According to PBEsol, rhombohedral Co5PdNi2 (R3m) (at 10 gigapascals) has a magnetization M of 1.21 Bohr magnetons per atom.
According to r2SCAN+SOC, Mn2AlPt (P4/mmm) (remark: not the ground state) has a magnetization M of 1.85 Bohr magnetons per atom.
According to rev-vdW-DF2, monoclinic MnAsS4 (C2/m) (++− spin pattern) has a magnetization M of 0.12 Bohr magnetons per atom.
According to r2SCAN, orthorhombic MnSn6 (Cmcm) (at 4 gigapascals) has a magnetization M of 0.50 Bohr magnetons per atom.
At the r2SCAN level, rhombohedral SrFeBi2O6 (R3) (uniaxial strain ε = +3% along [0001]) shows a magnetization M of 0.40 Bohr magnetons per atom.
At the HSE06 level, Mn5SeTe4 (I-4m2) (remark: not the ground state) shows a magnetization M of 2.50 Bohr magnetons per atom.
At the PBEsol level, tetragonal Co2NiGe (P4/mmm) (remark: doubtful: it relaxed to a cell whose proportions differ from the given one's by over 8%) shows a magnetization M of 0.48 Bohr magnetons per atom.
According to HSE06, trigonal Sr3RuFe2S9 (P-3m1) (remark: doubtful) has a magnetization M of 0.46 Bohr magnetons per atom.
According to HSE06, tetragonal NpGa3 (P4/mmm) (uniaxial strain ε = +1.5% along [110]) (remark: not the ground state) has a magnetization M of 0.00 Bohr magnetons per atom.
According to PBEsol, La3CoO (Pm-3m) has a magnetization M of 0.29 Bohr magnetons per atom.
At the r2SCAN level, D03 Mn3Si shows a magnetization M of 1.77 Bohr magnetons per atom.
According to HSE06, MnIn (P4/mmm) has a magnetization M of 2.14 Bohr magnetons per atom.
At the PBEsol+SOC level, Ag4Fe2Sn2Se7S (Pm) (at 4 GPa) shows a magnetization M of 0.00 Bohr magnetons per atom.
According to LDA+SOC, tetragonal TiMnPd6 (P4/mmm) has a magnetization M of 0.51 Bohr magnetons per atom.
At the PBEsol level, L12 Fe3Pt (Pm-3m) (biaxially strained by -0.5% in the (111) plane) shows a magnetization M of 2.07 Bohr magnetons per atom. Experimentally, unstrained Fe3Pt (Cu3Au type, Pm-3m) has a saturation moment per atom of 2.24 μB (0 K, ordered state).
At the r2SCAN level, orthorhombic EuIn2 (Imma) (using the EuCd2 cell parameters) shows a magnetization M of 2.47 Bohr magnetons per atom.